First-principles data

- Ru (P63/mmc), free-standing 0.99 nm diameter [0001] nanowire, 24 atoms per repeat: RPBE on rescaled r2SCAN geometries (remark: this method missed its lab check on elements' work functions) workfunction ϕ 4.28 eV